Relaxed structures from a DFT study of a Si vacancy near the interface of Si3N4 on Si(111)

They can include metastable forms and reference structures, such as a clean host or a free molecule. Learned potentials proposed many of the starting structures, and made any amorphous part.

A periodic cell (H50N166Si343, charge -1, net moment 1 μB), relaxed in HSE06:
559
Lattice="11.5491 13.3358 0 -11.5491 13.3358 0 -0.9832 0.6514 26.3475" pbc="T T T"
Si 1.612 3.388 0.491
Si -4.113 6.504 0.451
Si -0.404 6.683 0.468
Si 1.612 16.725 0.492
Si -4.112 19.838 0.454
Si -0.4 20.021 0.463
Si 3.612 6.92 0.568
Si 3.616 20.26 0.558
Si -5.86 10.203 0.707
Si 1.781 10.18 0.661
Si 5.689 10.203 0.717
Si -0.322 13.649 0.727
Si 11.227 13.65 0.727
Si -6.264 16.935 0.706
Si 5.283 16.936 0.705
Si 1.783 23.519 0.652
Si -8.055 13.524 0.769
Si 3.492 13.524 0.773
Si -2.227 10.233 0.93
Si -2.226 23.57 0.928
Si -2.202 3.386 0.995
Si -2.201 16.722 0.995
Si -4.059 13.518 1.144
Si 7.49 13.521 1.148
Si 1.642 5.687 1.182
Si 1.651 19.025 1.176
Si -0.231 8.996 1.271
Si -0.229 22.334 1.261
Si -4.072 8.847 1.388
Si 7.479 8.849 1.394
Si -7.862 9.1 1.45
Si 3.686 9.098 1.457
Si -9.971 12.398 1.491
Si -6.081 12.4 1.541
Si 1.577 12.397 1.496
Si 5.469 12.403 1.549
Si -6.1 19.098 1.526
Si 5.449 19.1 1.524
Si -2.219 5.665 1.594
Si -8.062 15.722 1.565
Si 3.489 15.723 1.57
Si -4.281 15.812 1.606
Si 7.265 15.814 1.608
Si -2.215 19.001 1.59
Si -0.221 2.413 1.716
Si -0.221 15.747 1.716
Si -2.113 12.422 1.798
Si 9.436 12.423 1.798
Si 1.665 5.696 3.661
Si -0.224 9.019 3.727
Si 1.677 19.034 3.654
Si -0.225 22.351 3.716
Si -4.101 8.984 3.789
Si 7.448 8.98 3.797
Si 3.636 9.055 3.819
Si 3.636 22.394 3.812
Si -2.197 5.721 3.935
Si -9.921 12.399 3.863
Si -6.066 12.409 3.879
Si 1.627 12.399 3.869
Si 5.482 12.411 3.891
Si -7.999 15.73 3.907
Si 3.552 15.728 3.916
Si -4.166 15.756 3.943
Si 7.384 15.761 3.946
Si -6.04 19.085 3.887
Si -2.198 19.05 3.928
Si 5.512 19.09 3.887
Si -0.247 2.387 4.025
Si -0.249 15.72 4.026
Si -2.127 12.394 4.079
Si 9.424 12.393 4.079
Si 1.693 7.906 4.543
Si 1.695 21.244 4.533
Si 3.558 4.627 4.623
Si -2.151 7.959 4.631
Si -4.129 11.248 4.596
Si 7.421 11.249 4.601
Si -7.978 11.276 4.611
Si 3.569 11.274 4.617
Si -0.219 17.975 4.632
Si 3.568 17.961 4.632
Si -2.149 21.286 4.622
Si -0.231 4.635 4.657
Si -6.024 7.961 4.678
Si 5.524 7.954 4.683
Si -0.22 11.216 4.694
Si -9.882 14.597 4.745
Si -6.072 14.622 4.695
Si 1.667 14.597 4.75
Si 5.482 14.627 4.711
Si 9.329 14.644 4.748
Si -4.134 17.964 4.713
Si 7.418 17.968 4.714
Si -0.217 24.547 4.685
Si -2.223 14.642 4.756
Si 1.694 7.909 6.941
Si 1.689 21.251 6.93
Si -0.257 4.614 7.026
Si 5.512 7.948 7.038
Si -6.038 7.967 7.032
Si -2.174 7.96 7
Si -7.965 11.283 6.955
Si -4.147 11.298 6.968
Si -0.245 11.279 7.036
Si 3.582 11.275 6.962
Si 7.403 11.276 6.976
Si -6.046 14.624 7.035
Si -7.966 17.934 7.003
Si 3.584 17.942 7.021
Si -0.241 17.959 6.988
Si -2.177 21.274 6.987
Si -0.243 24.606 7.024
Si -4.111 4.625 7.058
Si -9.879 14.61 7.09
Si -2.237 14.617 7.105
Si 1.664 14.61 7.096
Si 5.501 14.626 7.062
Si 9.328 14.622 7.096
Si -4.125 17.945 7.055
Si 1.679 10.146 7.726
Si -2.214 10.199 7.732
Si -2.204 23.509 7.713
Si 1.686 23.485 7.716
Si -0.24 6.834 7.766
Si 3.603 6.797 7.811
Si -4.115 6.852 7.794
Si -6.054 10.198 7.801
Si 5.491 10.182 7.802
Si -11.82 13.515 7.838
Si -7.945 13.478 7.8
Si 3.598 13.472 7.803
Si -2.166 16.856 7.809
Si -4.113 20.167 7.797
Si -0.235 20.168 7.761
Si 3.602 20.151 7.801
Si -2.194 3.504 7.862
Si 1.656 3.513 7.855
Si -4.173 13.492 7.894
Si -0.28 13.524 7.854
Si 7.398 13.489 7.865
Si -6.043 16.836 7.856
Si 1.653 16.852 7.853
Si 5.528 16.853 7.86
Si -2.219 23.503 10.036
Si 1.683 23.526 10.04
Si -4.132 6.849 10.143
Si -0.236 6.836 10.114
Si 1.68 10.171 10.051
Si -2.227 10.265 10.06
Si -7.948 13.464 10.135
Si 3.603 13.463 10.137
Si -4.146 20.135 10.148
Si -0.217 20.185 10.113
Si -2.214 3.482 10.239
Si 1.644 3.507 10.236
Si 3.658 6.735 10.184
Si -6.068 10.208 10.167
Si 5.48 10.177 10.167
Si -11.83 13.547 10.209
Si -0.303 13.558 10.23
Si -5.896 16.663 10.204
Si -2.064 16.917 10.159
Si 1.658 16.859 10.236
Si 5.568 16.853 10.248
Si 3.622 20.126 10.171
Si 7.379 13.48 10.259
Si -4.28 13.709 10.263
Si -0.286 9.107 10.713
H -3.294 16.263 10.682
Si -0.252 22.434 10.714
Si 3.552 8.992 10.832
Si -4.11 9.091 10.833
Si -7.922 15.695 10.822
Si 3.617 15.698 10.834
Si -4.122 22.378 10.836
Si 3.552 22.365 10.829
Si -2.195 5.745 10.866
Si -9.878 12.4 10.87
Si 1.659 12.394 10.88
Si 9.351 12.359 10.879
Si -2.308 12.493 10.882
Si -2.164 19.123 10.882
Si 1.683 5.749 11.008
Si 1.685 19.096 11.015
Si -0.292 2.441 11.109
Si -6.08 12.388 11.087
Si 5.45 12.356 11.108
Si -0.254 15.786 11.132
Si -5.969 18.92 11.082
Si 5.551 19.071 11.104
Si 7.44 15.684 11.158
Si -0.301 9.097 13.002
Si -0.306 22.4 13.003
Si 3.463 9.035 13.146
Si -7.923 15.671 13.131
Si 3.583 15.692 13.131
Si 3.455 22.38 13.142
Si -2.203 5.805 13.186
Si -4.163 9.089 13.152
Si 9.361 12.335 13.203
Si -9.9 12.45 13.207
Si -2.223 12.404 13.216
Si 1.65 12.45 13.218
Si -2.218 19.091 13.214
Si -4.17 22.401 13.155
Si 1.77 5.794 13.398
Si 1.76 19.141 13.406
Si -0.307 2.565 13.542
Si -6.175 12.311 13.526
Si 5.383 12.316 13.545
Si -5.958 19.039 13.541
Si 5.586 19.077 13.55
Si 7.458 15.639 13.634
Si -0.342 15.905 13.58
Si -2.197 8.047 13.872
Si -0.236 11.276 13.891
Si -2.209 21.35 13.881
Si -0.217 24.58 13.885
Si -6.127 8.101 13.991
Si 5.42 8.068 13.99
Si 7.431 11.237 14.008
Si -4.126 11.255 14.015
Si -9.883 14.709 14.018
Si 1.641 14.704 14.034
Si 1.511 8.058 14.064
Si -7.907 17.793 14.096
Si 3.637 17.82 14.086
Si 1.514 21.4 14.072
Si -0.263 5.029 14.196
Si -8.175 11.121 14.156
Si 3.376 11.112 14.169
Si -0.261 18.365 14.227
Si -3.923 4.653 14.33
Si 9.526 14.394 14.288
Si 5.306 14.55 14.334
Si -2.052 14.41 14.431
Si -6.27 14.495 14.422
Si -3.94 17.99 14.445
Si -4.169 15.583 14.84
H 7.61 11.048 15.48
H -3.956 11.051 15.488
N -1.878 8.215 15.593
N -6.171 8.717 15.61
N 5.375 8.672 15.618
N 0.155 11.2 15.627
N -1.88 21.555 15.594
N 0.138 24.558 15.623
N -9.638 14.808 15.735
N 1.956 14.79 15.739
N -8.014 17.189 15.702
N 3.537 17.216 15.69
N -0.556 5.866 15.811
N 1.033 8.416 15.792
N 3.005 10.439 15.814
N -8.556 10.462 15.804
H 7.108 15.464 15.798
N -0.539 19.213 15.843
N 1.028 21.774 15.794
N -1.622 13.542 15.911
N 9.836 13.579 15.853
N -3.462 4.792 16.025
H -2.176 9.112 15.961
H -2.198 22.445 15.962
N -6.854 14.489 16.136
N 4.781 14.569 16.067
N -3.467 18.273 16.127
H 6.129 8.324 16.203
H -5.403 8.395 16.192
Si -0.43 7.607 16.305
Si 1.334 10.086 16.316
Si -8.241 15.559 16.337
Si 3.346 15.58 16.306
Si -0.431 20.961 16.312
Si 1.325 23.449 16.313
H -10.05 14.115 16.36
H 1.547 14.112 16.383
Si -1.841 5.007 16.632
Si -7.246 9.596 16.616
Si 4.308 9.559 16.626
N -4.443 15.663 16.599
H -0.347 16.499 16.619
H -0.304 3.179 16.658
Si -0.54 12.359 16.689
Si -1.828 18.374 16.682
Si -0.592 25.732 16.656
N 7.166 15.568 16.809
N -1.308 16.729 16.841
N -1.272 3.393 16.859
Si -2.73 13.321 17.22
Si 8.76 13.365 17.196
N -4.465 13.048 17.261
N 7.04 13.006 17.271
Si -5.575 14.537 17.319
Si -4.457 17.297 17.262
Si 7.11 17.264 17.257
Si -7.537 17.715 17.288
Si 4.035 17.725 17.278
Si 5.944 14.482 17.374
H 3.241 7.619 17.523
H -3.368 7.905 17.532
N -5.938 17.933 17.546
N 5.639 17.935 17.51
H 3.243 20.986 17.498
H 3.526 12.406 17.586
H -8.021 12.485 17.59
H -3.351 21.14 17.551
H 1.99 5.431 17.688
N -6.319 10.595 17.663
N 5.23 10.556 17.682
N -1.84 11.882 17.702
N 0.686 13.036 17.745
N -10.906 13.053 17.725
H 2.013 18.786 17.66
N -1.885 25.247 17.665
N 3.67 8.498 17.798
N 3.67 21.862 17.784
N -8.322 16.211 17.91
N 3.266 16.209 17.89
N 2.933 5.53 18.043
N -0.707 8.154 18.042
N 1 10.389 18.023
Si -4.926 11.534 18.024
Si 6.62 11.497 18.038
N 2.95 18.866 18.035
N -0.705 21.5 18.048
N 0.997 23.743 18.016
N -1.994 5.82 18.145
H -11.244 13.887 18.197
H 0.343 13.874 18.205
N -1.912 19.129 18.229
Si -1.903 2.714 18.286
Si -1.911 16.053 18.284
Si -2.278 7.447 18.385
N -2.164 14.379 18.436
N 9.387 14.376 18.433
Si -2.251 20.755 18.427
N -3.7 10.376 18.532
N 7.859 10.355 18.531
N 3.236 12.137 18.519
N -8.327 12.17 18.505
N -3.372 3.611 18.64
N -3.4 16.915 18.635
Si -9.991 11.942 18.701
Si 1.575 11.913 18.721
H -1.507 5.382 18.917
H -1.281 18.756 18.926
Si 0.091 9.33 19.041
N -6.376 14.811 19.004
N 5.134 14.761 19.015
Si 0.093 22.685 19.035
H 0.16 16.838 19.142
Si -2.302 24.553 19.138
H 0.146 3.517 19.156
Si 4.468 11.139 19.183
Si -7.087 11.176 19.163
Si -2.3 11.201 19.162
Si -7.109 8.394 19.292
Si 4.447 8.374 19.305
N -0.597 2.891 19.433
N -5.419 8.118 19.37
N -0.601 16.237 19.423
N -5.41 21.446 19.38
N -5.655 12.091 19.464
N 5.896 12.056 19.485
H -4.212 14.412 19.54
H 7.331 14.416 19.54
Si -7.767 15.899 19.454
Si 3.773 15.895 19.45
Si -4.207 9.261 19.67
Si 3.087 18.92 19.743
Si -4.195 22.587 19.681
Si 3.086 5.574 19.751
Si -2.858 14.003 19.948
Si 8.69 14.003 19.94
H 1.671 15.023 19.93
H -9.897 15.114 19.922
N -3.075 7.785 19.985
N -1.202 10.138 20.018
N -3.063 21.121 20.009
N -1.196 23.499 20.006
N 3.708 20.473 20.14
Si -3.755 4.176 20.172
N 3.715 7.122 20.155
Si -5.946 13.611 20.151
Si 5.585 13.574 20.168
Si -3.754 17.506 20.17
N -4.935 5.417 20.294
N -7.413 9.83 20.252
N 4.134 9.804 20.273
N -2.945 12.328 20.324
N 8.595 12.328 20.314
N -7.476 17.501 20.28
N 4.071 17.502 20.271
N -4.928 18.751 20.296
N 1.189 22.345 20.349
N 1.189 8.993 20.357
N -10.037 11.972 20.436
N 1.535 6.104 20.543
Si -4.714 7.019 20.468
N 1.518 11.952 20.452
N -9.088 15.315 20.501
N 2.459 15.319 20.499
N 1.533 19.448 20.533
Si -4.707 20.35 20.48
Si 2.21 7.683 20.835
H -2.467 7.89 20.802
Si 2.205 21.032 20.825
H -2.468 21.233 20.836
N -2.263 4.522 20.934
N -2.265 17.851 20.937
Si -1.174 3.157 21.004
Si -1.169 16.497 20.998
N -4.34 9.936 21.21
N 7.209 9.934 21.217
N -7.165 12.98 21.246
N -2.369 15.154 21.152
N 9.172 15.152 21.152
N -4.769 16.576 21.237
N 6.775 16.574 21.228
Si -6.032 17.752 21.227
Si 5.513 17.752 21.222
N 4.38 12.945 21.267
Si 1.367 10.473 21.38
Si 1.369 23.831 21.365
Si -8.768 12.524 21.601
Si 2.777 12.5 21.625
N -4.961 13.993 21.562
N 6.574 13.988 21.563
Si -3.802 11.546 21.714
Si 7.747 11.546 21.71
N 0.332 3.913 21.786
Si -1.333 10.09 21.793
N 0.335 17.252 21.783
Si -1.327 23.442 21.781
Si 0.667 5.572 21.907
Si 0.669 18.912 21.901
Si 3.774 9.641 22.038
Si -7.775 9.657 22.018
Si -3.927 15.302 21.973
Si 7.614 15.297 21.968
N -5.011 7.355 22.142
Si -9.459 15.296 22.21
Si 2.092 15.294 22.21
N -5.009 20.69 22.15
N -8.796 10.947 22.321
N 2.747 10.927 22.345
N 2.728 8.258 22.382
N 2.728 21.608 22.37
Si -2.113 5.035 22.524
N -0.836 6.204 22.527
Si -4.942 8.978 22.539
N 0.153 10.427 22.525
Si -2.112 18.37 22.523
N -0.834 19.543 22.521
Si -4.938 22.313 22.547
N 0.158 23.777 22.516
N -2.424 11.16 22.604
Si -6.051 13.146 22.556
Si 5.497 13.137 22.57
N -2.421 24.505 22.597
N -1.938 8.692 22.763
N -9.108 13.678 22.766
N 2.439 13.675 22.769
N -1.929 22.037 22.753
N -6.347 18.322 22.875
N 5.198 18.321 22.87
N -5.016 11.893 22.994
N 6.54 11.89 23.004
H 2.602 5.478 23.118
N -6.466 9.554 23.051
N 5.087 9.55 23.067
H 2.611 18.826 23.102
N -10.935 15.258 23.188
N 0.618 15.261 23.188
N -3.483 5.51 23.322
N 1.684 5.882 23.288
N -8.205 16.031 23.256
N 3.346 16.027 23.252
N -3.479 18.847 23.324
N 1.692 19.227 23.277
N -1.595 3.607 23.399
Si -5.08 6.112 23.387
N -1.589 16.949 23.404
Si -5.078 19.446 23.393
Si 0.103 3.522 23.487
Si 0.107 16.862 23.486
Si -1.061 20.813 23.65
Si -1.066 7.471 23.658
N -3.725 15.241 23.67
N 7.817 15.239 23.666
Si 1.972 7.539 23.779
Si -2.644 9.918 23.793
Si 1.978 20.885 23.767
Si -2.637 23.259 23.785
N -6.573 13.909 24.004
N 4.973 13.906 24.012
Si -8.239 14.414 24.027
Si 3.308 14.412 24.031
Si -7.141 17.187 24.006
Si 4.406 17.188 24.004
N 0.425 8.202 24.139
N -4.264 9.536 24.073
Si -5.603 10.658 24.059
Si 5.954 10.656 24.07
N 0.43 21.546 24.128
N -4.253 22.872 24.077
Si 0.187 9.937 24.183
Si 0.193 23.282 24.173
Si -2.418 2.668 24.586
Si -5.18 14.861 24.558
Si 6.366 14.862 24.561
Si -2.413 16.007 24.589
N -1.38 10.155 24.912
Si -10.95 15.05 24.897
Si 0.6 15.054 24.898
N -5.935 16.317 24.879
N 5.611 16.319 24.879
N -1.374 23.499 24.905
Si -3.189 5.7 25.005
H 3.897 7.981 24.967
H -9.526 11.197 24.964
H 2.02 11.185 24.971
Si -3.182 19.039 25.005
H 3.902 21.326 24.958
N -1.864 6.871 25.135
N -1.857 20.212 25.129
N 0.635 3.49 25.159
N -4.809 6.45 25.151
N 2.962 7.648 25.174
H -6.597 12.251 25.214
H 4.96 12.251 25.223
N 0.641 16.829 25.159
H -5.254 16.989 25.225
H 6.293 16.992 25.223
N -4.803 19.788 25.154
N 2.968 20.989 25.163
N -1.189 1.472 25.349
N 1.127 10.823 25.274
H -1.419 11.077 25.326
N -1.184 14.81 25.35
H -8.158 18.906 25.322
H 3.384 18.903 25.319
N 1.132 24.165 25.266
H -1.413 24.422 25.317
N -6.483 11.25 25.372
N 5.074 11.25 25.382
N -9.379 14.329 25.38
N 2.171 14.331 25.384
N -7.658 18.029 25.393
N 3.887 18.028 25.392
N -3.003 4.035 25.594
H -3.877 13.319 25.607
H 7.671 13.325 25.61
N -2.996 17.373 25.595
H -3.399 11.266 25.837
H 8.149 11.269 25.837
N -4.471 14.096 25.862
N 7.078 14.102 25.865
